MACE-MPA-0 (machine-learned potential) gives rhombohedral Ge₅Si₇ (space group R3, no. 146) a G_H of 47.88 GPa, a Hill Young's modulus E_H of 120.4 GPa, an elastic tensor component C11 of 147.6 GPa, an elastic tensor component C12 of 55.75 GPa, an elastic tensor component C13 of 39.60 GPa and an elastic tensor component C33 of 181.1 GPa.
MACE-MPA-0 (machine-learned potential) gives monoclinic Mg₄ZnO₅ (space group C2/m, no. 12) a G_H of 99.84 GPa and a Hill Young's modulus E_H of 245.7 GPa.
PET-OMAD-S (machine-learned potential) gives monoclinic Al₃PAs₂ (space group Cm, no. 8) a G_H of 37.45 GPa, a Hill Young's modulus E_H of 95.78 GPa, a Hill-averaged Poisson ratio of 0.279, a Vickers hardness H_V from an empirical formula of 5.654 GPa, a longitudinal sound speed in the polycrystalline material of 6.095 km s⁻¹ and a polycrystalline shear wave velocity of 3.375 km s⁻¹.
GGA-PBE predicts that monoclinic Sc₃AlN₄ (space group C2/m, no. 12) has a G_H of 146.0 GPa, a Hill Young's modulus E_H of 353.9 GPa, a Hill-averaged Poisson ratio of 0.212, a longitudinal sound speed in the polycrystalline material of 9.759 km s⁻¹, a polycrystalline shear wave velocity of 5.899 km s⁻¹ and an elastic-constant Debye temperature T_D of 878.9 K.